Computed values

| compound | system | method | maximum restoring force on the Cl atom [eV/Å] | vertical rise Δz of Cl at maximum force [Å] | exit angle relative to the surface normal as the chlorine breaks free [°] | E_∥ of Cl as it clears the surface [eV] | slab kinetic energy as the Cl atom clears the surface [eV] | maximum slab-atom displacement d_max as the Cl clears the surface [Å] |
|---|---|---|---|---|---|---|---|---|
| MgO(100) with each replaced O exchanged for 2 Cl, 0.7 per nm², starting from the bare surface | recoil ejection of Cl from the surface, kick along the outward normal to the Cl atom, which has 2 Cl-Mg bonds to the surface and is outermost, 1.41 nm² cell at 0 K, one trajectory after a recoil of 5.393 eV | r²SCAN molecular dynamics | 1.30 | 0.79 | 1 | 0.00 | 0.13 | 0.25 |